Computed values

- β-Si3N4, As_Si: HSE06 transition level above valence band (+1/-1) 3.15 eV, transition level below conduction band (+1/-1) 2.61 eV, transition level above valence band (-1/-3) 4.93 eV, transition level below conduction band (-1/-3) 0.84 eV
- La2Zn2O5 in Pnma, Cl on O's site, site 8d at 0.04 0.64 0.92, in the growth that favours it most: r2SCAN with HSE06 band edges formation energy with Fermi level at valence band top (charge +1) -0.18 eV, formation energy with Fermi level at valence band top (charge -1) 4.91 eV
- LaY7O12 in C2/c, (110) surface, ending in YO2 over Y2O2, YO2 and O, from the bulk band edges: r2SCAN ionization energy 5.08 eV
- Nb1 O1 in Pm-3m, (110) surface, terminated by a half-occupied layer of Nb2O2 over Nb1 O1: r2SCAN tensile surface stress averaged over directions 0.7 N/m
- Ca1 F2 in Fm-3m, La_Ca–F_i complex: HSE06 binding energy (positive if they attract) (La_Ca(+1) + F_i(0) → La_Ca–F_i(+1)) 0.13 eV, binding energy (positive if they attract) (La_Ca(+1) + F_i(-1) → La_Ca–F_i(0)) 0.89 eV
- Hf1 N2 Ti2 in Immm: r2SCAN states at Fermi level with spin-orbit coupling 0.40 per eV per atom, cohesive energy with spin-orbit coupling 6.65 eV/atom
- AgGaTe1.25S0.75 in I-42d, configurationally random alloy: HSE06 calculated band gap with spin-orbit coupling 1.28 eV, calculated gap bowing 1.09 eV
- Ba2 Ge2 Te5 in Pna21, (010) surface, terminated by Te over Ge, Te, Ba, Ba and Te, from the bulk band edges: HSE06 electron affinity 3.68 eV
- Ag2GaBO4 in I-4, Ga on Ag's site, site 2a at 0 0 0, in equilibrium with the phases into which the crystal would decompose: r2SCAN with HSE06 band edges (remark: further charges may be stable) formation energy with Fermi level at valence band top (charge +2) 0.51 eV, formation energy with Fermi level at valence band top (charge +1) 2.44 eV, formation energy with Fermi level at valence band top (charge 0) 4.48 eV
- wurtzite BeO in P63mc, (11-20) surface, terminated by BeO over BeO: r2SCAN empty surface states below conduction bottom 1.73 eV, tensile surface stress averaged over directions -0.8 N/m
- β-Zn2P2O7 in C2/m, (110) surface, ending in 2 O over Zn, from the bulk band edges: HSE06 ionization energy 8.60 eV
- C40 TaSi2 in P6222, Si migration by the vacancy mechanism, path: the easiest: r2SCAN on a learned potential's paths migration barrier 0.50 eV
- As4 Mg1 in P41212, O_As, 8b site (0.02, 0.9, 0.13), under growth conditions most favorable to the defect: r2SCAN with HSE06 band edges formation energy with Fermi level at valence band top (charge +1) 2.92 eV, formation energy with Fermi level at valence band top (charge 0) 3.18 eV, formation energy with Fermi level at valence band top (charge -1) 3.88 eV
- Ga2 O7 Si2 in P21/c, Si_Ga, growth conditions most conducive to defect formation: r2SCAN with HSE06 band edges (remark: further charges may be stable) formation energy with Fermi level at valence band top (charge +1) -2.46 eV, formation energy with Fermi level at valence band top (charge 0) 2.18 eV
- Ag1 Mg1 O4 V1 in Pnma, Vac_V, chemical potential limit: equilibrium with host decomposition phases: r2SCAN with HSE06 band edges (remark: further charges may be stable) formation energy with Fermi level in mid gap 3.68 eV
- Sr2CuO2Br in R-3m, O on Br's site, in the growth that favours it most: r2SCAN with HSE06 band edges (remark: further charges may be stable) formation energy with Fermi level at valence band top (charge 0) 2.54 eV, formation energy with Fermi level at valence band top (charge -1) 3.72 eV
- Cu1 Ho1 S2 in Pnma, Zr_Ho: r2SCAN with HSE06 band edges (remark: further charges may be stable) emission width at 300 K (hole capture at charge 0) 0.28 eV
- Ca1 F6 Sn1 in Fm-3m, Sb_Sn: r2SCAN with HSE06 band edges transition level above valence band (+1/0) 5.54 eV, transition level below conduction band (+1/0) 2.56 eV, transition level above valence band (0/-1) 6.25 eV, transition level below conduction band (0/-1) 1.85 eV
- fcc La in Fm-3m, (100) surface, terminated by La over La: r2SCAN work function 2.71 eV; vs experiment: La (α, hexagonal, P63/mmc): work function 3.5 eV
- C2H3ClCuN in Pnma, V_H, 4c site at fractional coordinates (0.2, 0.25, 0.43), chemical potentials from the compound's predicted decomposition products: r2SCAN+rVV10 with HSE06 band edges (remark: further charges may be stable; The perfect crystal gains by a distortion that a defect or a carrier set off in another calculation, so it is probably unstable at 0 K, and these numbers are for the undistorted form) formation energy with Fermi level at valence band top (charge -1) 2.07 eV
- Ba3 Cu2 O10 Pt1 Y2 in C2/m, (001) surface, terminated by a half-occupied layer of O over O, from the bulk band edges: HSE06 ionization energy 6.13 eV
- Cu2 S1 Se3 Sn1 Zn1 in P1, V_Cu, Wyck. 1a, frac. coords. 0.3 0.76 0.53, most defect-favoring growth limit: r2SCAN with HSE06 band edges formation energy with Fermi level in mid gap 0.40 eV
- As1 Ca4 N1 Se1 in I4mm, (110) surface, terminated by a half-occupied layer of Ca over Ca2AsNSe, from the bulk band edges: HSE06 ionization energy 2.47 eV
- P in Pmna: HSE06 calculated layer band gap 1.53 eV